Simulation summary

AlTaO₄ (space group C2/m), iron on the aluminum site by r²SCAN, against HSE06's band edges → donor transition level below the conduction band minimum 4.14 eV, acceptor level above the VBM 4.16 eV, min(E_T − E_V, E_C − E_T) for the deepest defect level 1.60 eV
MnAsSe₃ (space group C2/m) by r²SCAN+rVV10 → G 16 GPa, Young's modulus 40 GPa
Sc₂AsS (space group R3̄m) by r2SCAN → γ (most stable face and termination) 0.68 J/m², work function of the most stable termination of the lowest-energy surface 3.21 eV
Tb₂MgIr₂ (space group C2/c) by r2SCAN (remark: 4f moments left out) → net magnetic moment μ 0.00 Bohr magnetons per atom
(110) Ga₂GeO₅ surface (space group Cmcm) by r2SCAN → γ_surf 0.94 J/m²
BaPbO3 (space group Imma) by HSE06 → calculated band-gap energy 0.53 eV
Zr₂GaN (space group P6₃/mmc) by PBEsol → D_calc 7.02 g/cc, energy relative to competing phases 30 meV atom⁻¹, total DOS at the Fermi energy 0.31 per eV per atom
(111) Ni₁₃Ga₉ surface (space group C2/m), without spin polarization by r2SCAN → γ_surf 1.95 J/m²
In2Bi (space group P63/mmc) by r²SCAN+rVV10 → E_f 0.02 eV atom⁻¹
Cu₈Si₃CS₁₂ (space group P1) by B3LYP → E_f -0.43 eV atom⁻¹
(101) CaPt₄Ga₂ surface (space group P4₂/mnm) by r2SCAN → workfunction 3.78 eV
Ti₅C₃As₂ (space group R3̄m), face: (0 0 1), rich: As by r2SCAN → (001) surface energy γ for the lowest-energy termination at the arsenic-rich limit 0.85 J/m², WF of the (001) termination with the lowest surface energy at the As-rich chemical potential limit 5.61 eV
BaSrPrNbO₆ (space group P1̄) by HSEsol → E_f -3.16 eV atom⁻¹
(011̄2) La₉Al₅Se₂₁ surface (space group R3) by r2SCAN → γ_surf 0.58 J/m²
ScZn₂Ge₂ (space group P3̄m1) by r2SCAN → bulk modulus B 82 GPa
Li4C3 (space group C2/m) by DD-RSH-CAM → offset of the lowest direct gap above the band gap calculated with DD-RSH-CAM 1.29 eV